DFT results

1. diamond cubic Si (Fd-3m), interstitial C next to interstitial H, charge 0, spin 1/2, about C1 symmetry, nucleus: Si with 4 Si at 2.33 to 2.36 Å, 3.69 Å from the atom with the most spin: DD-PBE0 on HSE06 geometries local spin population from Voronoi analysis 0.029 electrons
2. α-quartz SiO2 (P3221), Y on Si's site, charge +1, spin 1, about C1 symmetry, nucleus: Y with 7 O at 1.99 to 2.74 Å, part of the defect, 3.24 Å from the atom with the most spin: hybrid DFT (HSE06) (remark: a lower, rearranged state exists) local spin population from Voronoi analysis -0.007 electrons, spin-up minus spin-down s occupation in the atom's PAW sphere -0.001 electrons, PAW-sphere p spin population of the atom -0.003 electrons, atomic d spin population ρd (PAW sphere) -0.010 electrons
3. 4H-SiC (P63mc, no. 186), O(i)–O(i), 4H polytype, charge -1, spin 1/2, about C1 symmetry, nucleus: Si with 1 O at 1.81 Å and 4 C at 1.90 to 2.00 Å, 2.0 Å from the atom with the most spin: r²SCAN on HSE06 geometries (remark: this charge is never the stable one) local spin population from Voronoi analysis 0.010 electrons
4. ordered Hf0.5Zr0.5O2 (Pc, no. 7), Fe(Hf), polar orthorhombic phase, Hf and Zr in alternate (001) planes, charge +2, spin 2, about C1 symmetry, nucleus: Fe with 6 O at 1.79 to 1.94 Å, part of the defect and with the most spin: hybrid DFT (HSE06) (remark: a lower, rearranged state exists; the ground state is unsure) local spin population from Voronoi analysis 2.781 electrons, spin-up minus spin-down s occupation in the atom's PAW sphere 0.013 electrons, PAW-sphere p spin population of the atom 0.024 electrons, atomic d spin population ρd (PAW sphere) 2.718 electrons
5. monoclinic HfO2 (P21/c), vacancy of Hf next to a vacancy of O, charge -3, spin 1/2, on the O site with 3 Hf at a mean 2.08 Å, about C1 symmetry, nucleus: Hf with 6 O at 2.03 to 2.23 Å, with the most spin: r²SCAN on HSE06 geometries local spin population from Voronoi analysis 0.378 electrons
6. cubic diamond (C), C(i)–C(i), charge -1, spin 1/2, about C1 symmetry, nucleus: C with 4 C at 1.55 to 1.56 Å, 4.39 Å from the atom with the most spin: r²SCAN on HSE06 geometries local spin population from Voronoi analysis 0.017 electrons
7. zinc-blende GaP, V(Ga)–V(P), charge -3, spin 1/2, about Cs symmetry, nucleus: Ga with 3 P at 2.42 to 2.53 Å and 1 Ga at 2.82 Å, 3.46 Å from the atom with the most spin, mean of 2 alike: hybrid DFT (HSE06) local spin population from Voronoi analysis 0.052 electrons, spin-up minus spin-down s occupation in the atom's PAW sphere 0.016 electrons, PAW-sphere p spin population of the atom 0.011 electrons, atomic d spin population ρd (PAW sphere) 0.010 electrons
8. hexagonal La2O3, V(La)–V(O), charge -2, spin 1/2, on the O site with 4 La at a mean 2.39 Å, about Cs symmetry, nucleus: La with 6 O at 2.35 to 2.66 Å, 4.02 Å from the atom with the most spin, mean of 2 alike: DD-PBE0 on HSE06 geometries local spin population from Voronoi analysis 0.215 electrons
9. beta-Si3N4, S(N), charge -2, spin 1/2, on the N site with 3 Si at a mean 1.74 Å, about C1 symmetry, nucleus: Si with 3 N at 1.77 to 1.85 Å and 1 Si at 2.44 Å, 3.03 Å from the atom with the most spin: DD-PBE0 on HSE06 geometries (remark: this charge is never the stable one) local spin population from Voronoi analysis 0.082 electrons
10. Si2N2O (Cmc21, no. 36), C(N)–V(N), charge -1, spin 1/2, about C1 symmetry, nucleus: Si with 1 O at 1.66 Å, 1 N at 1.75 Å and 1 C at 1.76 Å, 2.99 Å from the atom with the most spin: PBEsol on HSE06 geometries local spin population from Voronoi analysis 0.163 electrons
11. hafnon (HfSiO4), N(O)–V(O), charge +2, spin 1/2, about Cs symmetry, nucleus: Hf with 6 O at 2.04 to 2.32 Å and 1 N at 2.20 Å, 2.2 Å from the atom with the most spin: hybrid DFT (HSE06) local spin population from Voronoi analysis -0.007 electrons, spin-up minus spin-down s occupation in the atom's PAW sphere -0.001 electrons, PAW-sphere p spin population of the atom -0.001 electrons, atomic d spin population ρd (PAW sphere) -0.007 electrons
12. alpha-Al2O3 (R-3c, no. 167), Ge(Al)–V(O), charge 0, spin 1/2, about C1 symmetry, nucleus: Al with 5 O at 1.85 to 1.97 Å, 2.91 Å from the atom with the most spin: PBEsol on HSE06 geometries local spin population from Voronoi analysis 0.187 electrons
13. zinc-blende InP (F-43m), vacancy of In, charge -1, spin 1, about C2v symmetry, nucleus: In with 4 P at 2.56 Å, 4.8 Å from the atom with the most spin, mean of 6 alike: PBEsol on HSE06 geometries (remark: a lower, rearranged state exists; the ground state is unsure) local spin population from Voronoi analysis -0.001 electrons
14. diamond-cubic Ge (Fd-3m, no. 227), V(Ge)–V(Ge), at the measured lattice, charge -2, spin 1, about C2h symmetry, nucleus: Ge with 4 Ge at 2.45 to 2.52 Å, 2.52 Å from the atom with the most spin, mean of 4 alike: DD-PBE0 on HSE06 geometries (remark: the ground state is unsure; probably depends on the cell's size) local spin population from Voronoi analysis 0.039 electrons
15. wurtzite ZnO, Cu(Zn)–V(Zn), charge -1, spin 1, about Cs symmetry, nucleus: Cu with 4 O at 1.82 to 1.93 Å, part of the defect and with the most spin: DD-PBE0 on HSE06 geometries local spin population from Voronoi analysis 0.970 electrons